Computed values

According to r2SCAN, a Ga vacancy near the interface of HfO2 on GaN(0001) (4.2 Å into the GaN from interface 2, the N face, (000-1), of GaN against HfO2, at a site bonded to 4 N) (remark: one site in one model; the defect moves or rebonds away from this site; includes a wider rearrangement of the stack; the same calculation in HSE06 missed its lab check) has a transition level above valence band of GaN (+3/-1) of 0.73 eV.
According to HSE06, substitutional O on the N site near the interface of Al2O3 on GaN(0001) (1.1 Å deep in GaN from interface 2, the N-polar (000-1) face of GaN in contact with Al2O3, coordinated by 1 Al and 3 Ga) (remark: one site in one model; one charge is only metastable; this method missed its lab check) has a transition level above valence band of GaN (+1/-1) of 3.95 eV, a transition level below conduction band of GaN (+1/-1) of -0.73 eV, a transition level above valence band of amorphous Al2O3 (+1/-1) of 5.40 eV and a transition level below conduction band of amorphous Al2O3 (+1/-1) of 0.04 eV.
At the TASK level, an O vacancy near the interface of Al2SiO5 on GaN(0001) (1.1 Å into the amorphous Al2SiO5 from interface 2, the N face, (000-1), of GaN against Al2SiO5, at a site bonded to 2 Al + 1 Si) (remark: one site in one model; a lower structure may be missing; the same calculation in HSE06 missed its lab check) shows a transition level above valence band of GaN (+2/0) of 2.05 eV.
At the TASK level, a V_N–F pair near the Si3N4/GaN heterointerface on the polar faces (5.1 Å deep in a-Si3N4 on Ga-face GaN (0001), interface 1) (remark: one site in one model; one charge is only metastable; the same calculation in HSE06 missed its lab check) shows a transition level above valence band of GaN (+2/+1) of 3.50 eV.
According to TASK, a Ga vacancy near the interface of SiO2 on the polar faces of GaN (5.9 Å into the GaN from interface 1, the Ga face, (0001), of GaN against SiO2, at a site bonded to 4 N) (remark: one site in one model; a metastable level in HSE06; a broken-symmetry spin state; the same calculation in HSE06 missed its lab check) has a transition level above valence band of GaN (+1/0) of 0.09 eV.
At the TASK level, a V_N+H defect near the interface of a pseudomorphic Al0.25Ga0.75N film on GaN(0001) (1.0 Å into the Al0.25Ga0.75N from interface 1, the Ga face, (0001), of GaN against Al0.25Ga0.75N) (remark: one site in one model; a metastable level in HSE06; the same calculation in HSE06 missed its lab check) shows a transition level above valence band of GaN (+1/0) of 1.68 eV.